When a surface Si atom (bonded to 3 Si, and to Cl of the adsorbate; 0.5 Å below the adsorbate-free surface's top heavy atom; one of 2 alike) beside intact adsorbed InCl3 on bare Si(100), with buckled dimers (p(2×2)) (coverage 0.85 per nm²) is calculated with HSE06 ΔSCF on r2SCAN+rVV10 geometries (remark: its lab check passed, but had no case like this; partly dissociated, with a bond stretched by over 18%; at best metastable, as a reacted form is lower), the silicon 2p3/2 ionisation energy referred to the adsorbate-free surface's vacuum level after calibration against a single measured line is 104.96 eV and the Si 2p3/2 relative binding energy (substrate line set to zero) is 0.66 eV.

We ran HSE06 ΔSCF on r2SCAN+rVV10 geometries on a surface Si atom (bonded to 3 O, and to O of the adsorbate; 1.0 Å below the adsorbate-free surface's top heavy atom) beside reacted benzaldehyde (inserted into a surface Si-O bond) on dried amorphous SiO2, with strained, exposed Si and 1.4 free OH per nm² (coverage 0.69 per nm²) (remark: its lab check passed, but had no case like this; one small patch, and a learned potential made the glass; the surface is metastable, as it has a lower form; other products may be lower) and found that its silicon 2p3/2 ionisation energy referred to the adsorbate-free surface's vacuum level after calibration against a single measured line is 108.75 eV and its Si 2p3/2 relative binding energy (substrate line set to zero) is -0.10 eV.

When a surface Si atom (bonded to 4 Ni and Si, and to Ge of the adsorbate; 0.1 Å above the adsorbate-free surface's top heavy atom) beside reacted GeH4 (split into GeH3 (on Ni and Si) and H (on Si)) on clean NiSi(010) (Pnma setting, b the shortest axis) (adsorbate coverage of 0.89 per nm²) is calculated with RPBE ΔSCF on r2SCAN+rVV10 geometries (remark: its lab check passed, but had no case like this; the thin slab distorts; the surface is metastable, as it has a lower form; other products may be lower), the binding energy Eb of the silicon 2p3/2 level with respect to the Fermi energy after calibration to one experimental line is 99.45 eV and the Si 2p3/2 relative binding energy (substrate line set to zero) is -0.22 eV.

When a Si atom (in C2H7OSi; bonded to O and 2 C, and to O of the surface) of reacted SiMe3(OH) (split into C2H7OSi (on Al and O) and CH3 (on Al)) on bare (0001) surface of α-Al2O3 (adsorbate coverage of 0.73 per nm²) is calculated with r2SCAN ΔSCF on r2SCAN+rVV10 geometries (remark: its lab check passed, but had no case like this; other products may be lower), the silicon 2p3/2 ionisation energy referred to the adsorbate-free surface's vacuum level after calibration against a single measured line is 107.37 eV.

We ran PBEsol ΔSCF on r2SCAN+rVV10 geometries on a surface Si atom (bonded to 3 Co and 2 Si, and to Co of the adsorbate; level with the adsorbate-free surface's top heavy atom) beside reacted Co2(CO)8 (split into 2 × C4CoO4 (on Co and Si)) on uncovered (111) face of CoSi2 with a terminal silicon–cobalt–silicon trilayer (adsorbate coverage of 0.91 per nm²) (remark: its lab check passed, but had no case like this; other products may be lower) and found that its binding energy Eb of the silicon 2p3/2 level with respect to the Fermi energy after calibration to one experimental line is 99.29 eV and its Si 2p3/2 relative binding energy (substrate line set to zero) is -0.29 eV.

We ran HSE06 ΔSCF on r2SCAN+rVV10 geometries on a Si atom (bonded to 2 H and 2 Cl) of intact adsorbed SiH2Cl2 on bare a-InGaZnO4 surface (adsorbate coverage of 0.86 per nm²) (remark: its lab check passed, but had no case like this; one small patch, and a learned potential made the glass; at best metastable, as a reacted form is lower) and found that its silicon 2p3/2 ionisation energy referred to the adsorbate-free surface's vacuum level after calibration against a single measured line is 109.08 eV.

When a Si atom (in I3Si; bonded to 3 I, and to Ru of the surface) of reacted SiI4 (split into I3Si (on Ru) and I (on Ru)) on 1 ML H(fcc)/Ru(0001) (adsorbate coverage of 0.99 per nm²) is calculated with RPBE ΔSCF on r2SCAN+rVV10 geometries (remark: its lab check passed, but had no case like this; other products may be lower), the binding energy Eb of the silicon 2p3/2 level with respect to the Fermi energy after calibration to one experimental line is 100.80 eV.